Simulation summary

YIn7 (Fm-3m, cubic), neutral vacancy on the In sublattice (next to 10 In and 2 Y), 32-atom supercell by r²SCAN => mean density of states in a window of roughly ±0.4 eV centred on E_F 0.478 states/eV per atom
YPtAs (P63/mmc, hexagonal), Ca-for-Y substitution (site 2 of 2), with 25% calcium by r2SCAN+rVV10 => mean density of states in a window of roughly ±0.4 eV centred on E_F 0.265 states/eV per atom
Sc3Co2Al4 (P-6, hexagonal), Sn-for-Al substitution (8-fold site), sublattice concentration 1/12 by HSE06 => mean density of states in a window of roughly ±0.4 eV centred on E_F 0.276 states/eV per atom, spin polarization near the Fermi level -5.35 %, net μ_spin per cell 2.649 μ_B, highest spin moment of any atom 1.270 μ_B
Zr2TiV3N8 (Cm) by HSE06 => mean density of states in a window of roughly ±0.4 eV centred on E_F 0.094 states/eV per atom
BaSrCoWO6 (F-43m, cubic) by r²SCAN (remark: not the ground state; doubtful: the run may have ended in a false, metastable or unconverged electronic or spin state) => mean density of states in a window of roughly ±0.4 eV centred on E_F 0.331 states/eV per atom, spin polarization near the Fermi level -99.90 %
SrPtSb (P-6m2, hexagonal) by r²SCAN (remark: doubtful) => mean density of states in a window of roughly ±0.4 eV centred on E_F 0.434 states/eV per atom
MoPt3 (I4/mmm), neutral Pt vacancy (site 1 of 2), 36-atom cell by r²SCAN => mean density of states in a window of roughly ±0.4 eV centred on E_F 0.753 states/eV per atom
Nb2W5Mo5 (C2/m, monoclinic), Re-for-W substitution (next to 3 Mo, 2 Nb and 3 W), with 20% rhenium by HSE06 => mean density of states in a window of roughly ±0.4 eV centred on E_F 0.364 states/eV per atom
HfTi3C3N (R3m, rhombohedral), Pb-for-Ti substitution (site 2 of 3), with 8.33% lead by r²SCAN => mean density of states in a window of roughly ±0.4 eV centred on E_F 0.225 states/eV per atom
Mg3Au2Ag2 (C2/m, monoclinic) by GGA-PBEsol => mean density of states in a window of roughly ±0.4 eV centred on E_F 0.272 states/eV per atom
VNi6In (P4/mmm, tetragonal) by r²SCAN (remark: doubtful: the average over energy may be far from the value at the Fermi level itself, and can even change the other way) => mean density of states in a window of roughly ±0.4 eV centred on E_F 0.642 states/eV per atom
Ba2SrCa (F-43m, cubic), Sc-for-Ca substitution, sublattice concentration 1/8 by r2SCAN+SOC => mean density of states in a window of roughly ±0.4 eV centred on E_F 1.417 states/eV per atom
Zr3TaC2N2 (R-3m), neutral Ta vacancy, 32-atom cell by optB88-vdW => mean density of states in a window of roughly ±0.4 eV centred on E_F 0.259 states/eV per atom
WP2 (C2/m), Y substituting for W, 1 in 12 by HSE06 => mean density of states in a window of roughly ±0.4 eV centred on E_F 0.212 states/eV per atom
MnNiCu2 (I-4m2, tetragonal) by GGA-PBEsol => mean density of states in a window of roughly ±0.4 eV centred on E_F 0.479 states/eV per atom, spin polarization near the Fermi level 0.18 %, highest spin moment of any atom 3.361 μ_B
Y3RhGe3 (P-1, triclinic), As-for-Ge substitution (next to 1 Ge, 3 Rh and 5 Y), sublattice concentration 1/12 by HSE06 => mean density of states in a window of roughly ±0.4 eV centred on E_F 0.405 states/eV per atom
SnGe7 (Imm2, orthorhombic) by GGA-PBEsol => mean density of states in a window of roughly ±0.4 eV centred on E_F 0.085 states/eV per atom
Hf3Rh2Al3 (P-62m), Ge substituting for Al, 1 in 9 by HSE06 => mean density of states in a window of roughly ±0.4 eV centred on E_F 0.341 states/eV per atom
Au8In (C2/m, monoclinic), neutral H at an interstitial site, 27-atom supercell by GGA-PBEsol => mean density of states in a window of roughly ±0.4 eV centred on E_F 0.291 states/eV per atom
TiTaCr (Imma, orthorhombic) by r²SCAN => mean density of states in a window of roughly ±0.4 eV centred on E_F 0.938 states/eV per atom
Ba2Pt5Ga4 (Fmmm, orthorhombic), Cd-for-Ga substitution, sublattice concentration 1/12 by GGA-PBEsol => mean density of states in a window of roughly ±0.4 eV centred on E_F 0.368 states/eV per atom
Ca3Cu7MgZn (R3m, rhombohedral) by GGA-PBEsol => mean density of states in a window of roughly ±0.4 eV centred on E_F 0.486 states/eV per atom, polycrystalline shear modulus in the Voigt-Reuss-Hill approximation 25.79 GPa, E_Hill 69.46 GPa, frequency of the highest optical mode at Γ in the computed cell 311.2 cm-1, E_mix (ref. Ca3Cu7Zn2 and Ca3Cu7Mg2, both R-3m) -2.255 meV atom⁻¹, Poisson's ratio (Voigt–Reuss–Hill average) 0.346
BaPtPdIn2 (P4/nmm), neutral In vacancy (4-fold site), 30-atom cell by r²SCAN => mean density of states in a window of roughly ±0.4 eV centred on E_F 0.500 states/eV per atom
Sc6MnGa5 (Immm, orthorhombic), Mg-for-Sc substitution (next to 6 Ga, 2 Mn and 6 Sc), sublattice concentration 1/12 by r2SCAN+SOC => mean density of states in a window of roughly ±0.4 eV centred on E_F 0.383 states/eV per atom
V2MoMn (Fm-3m), Ti substituting for V, 6.25% Ti by r²SCAN => mean density of states in a window of roughly ±0.4 eV centred on E_F 0.638 states/eV per atom
TiTa2Nb3Ge3 (R3) by r²SCAN => mean density of states in a window of roughly ±0.4 eV centred on E_F 0.490 states/eV per atom, c11 164.4 GPa, c12 131.4 GPa, c13 136.8 GPa, c33 248.5 GPa, c44 63.57 GPa
Ti2PtPdGa2 (P-6m2, hexagonal), Hg-for-Ga substitution (next to 3 Pd, 2 Pt and 6 Ti), with 6.25% mercury by GGA-PBEsol => mean density of states in a window of roughly ±0.4 eV centred on E_F 0.655 states/eV per atom
YHfZn2 (P4/mmm, tetragonal), Li-for-Zn substitution, sublattice concentration 1/16 by GGA-PBEsol => mean density of states in a window of roughly ±0.4 eV centred on E_F 0.769 states/eV per atom
Sc4PSe2S (P2/m, monoclinic), neutral antisite Se on the P sublattice, 32-atom supercell by r²SCAN => mean density of states in a window of roughly ±0.4 eV centred on E_F 0.470 states/eV per atom
Zr3MoRh2 (P-3m1, trigonal), Au-for-Rh substitution (site 1 of 3), sublattice concentration 1/12 by TM => mean density of states in a window of roughly ±0.4 eV centred on E_F 0.605 states/eV per atom
HfTi2TaN4 (P3m1), Nb substituting for Ta (site 2 of 2), 25% Nb by v2-sregTM => mean density of states in a window of roughly ±0.4 eV centred on E_F 0.372 states/eV per atom
TaWMoCo9 (R3m) by r2SCAN+SOC => mean density of states in a window of roughly ±0.4 eV centred on E_F 0.835 states/eV per atom